DFT results

amorphous hydrogenated silicon carbonitride (a-SiCN:H) containing 39 at.% hydrogen (Si$_{36}$N$_{22}$C$_{28}$H$_{54}$ model), reaction Si-CH3 + CH3OH → Si-OCH3 + CH4 of one molecule with one Si-CH3 bond, molecule alongside but not yet reacted, at one 1.86 Å bond between the attacked Si (bonded to 2 N, 2 C) and the leaving C (bonded to 3 H, 1 Si, at 110°, 111° and 112° to the bond), selected for its low transition state; r²SCAN+rVV10 (remark: the glass is a bond-switching model); Bader charge of the attacked Si 2.96 e; Bader charge of the leaving C -0.77 e; Bader charge of the molecule's O -1.17 e; Bader charge of the transferred H 0.61 e
porous OSG (SiCOH) network of composition Si$_{27}$C$_{18}$O$_{45}$H$_{54}$ with three Si atoms for every two methyl groups, reaction Si-O + H2 → Si-H + H-O of one molecule with one Si-O bond, after reaction at a single site chosen for low TS energy (bond length 1.62 Å, attacked Si bound to 3 O and 1 C, leaving O bound to 2 Si at 136° to the reacting bond); r²SCAN+rVV10 (remark: the glass is a bond-switching model); Bader charge of the attacked Si 3.01 e; Bader charge of the leaving O -1.46 e; Bader charge of the molecule's attacking H -0.66 e; Bader charge of the transferred H 0.64 e
SiO$_2$ (amorphous, low density), reaction Si-O + HF → Si-F + H-O of one molecule with one Si-O bond, at one typical 1.62 Å bond of the attacked SiO4 unit, leaving O shared by 2 Si with a bond angle of 129°, transition-state values; r²SCAN+rVV10 (remark: the glass is a bond-switching model); Bader charge of the attacked Si 3.27 e; Bader charge of the leaving O -1.57 e; Bader charge of the molecule's F -0.80 e; Bader charge of the transferred H 0.70 e